Calculated properties

Crystal; Space group; Case; Theory; Remark; Result
ordered Hg₀.₂₅Zn₀.₇₅S₀.₇₅Te₀.₂₅; Cm, #8; -; Stillinger-Weber (force field); -; volume 23.0 Å³/atom
LuCuSrSe₃; Cmcm, #63; -; r2SCAN; -; energy of formation -1.76 eV/atom
Ba₂Au₃Si; Pmm2, #25; point defect V_Au[0] (next to 2 Si), 24-atom supercell; r2SCAN+rVV10; -; density of states within about 0.4 eV of the Fermi level 0.548 states/eV per atom
LaRhNiSi2; P4/nmm; (100) surface, 6.1 Å film; WC; doubtful: it includes the strain energy of another functional's geometry; surface energy 1.89 J/m2
Sc₃PtGa₂Al₃; P-62m, #189; (10-10) face, 5.8 Å thick layer; HSE06; -; calculated band gap 0.00 eV
K3H2F; I4/mmm; O substituting for F, 1 in 9; HSE06; -; substitution energy 4.16 eV
LaAlB₂O₆; R-3, #148; point defect S_O, 4.17% S-doped; HSE06; -; "calculated widest gap near the Fermi level 5.944 eV; calculated gap between filled and empty levels 5.944 eV"
Sc3Cu4Sn2; P31m; -; WC; -; density of states within about 0.4 eV of the Fermi level 0.588 states/eV per atom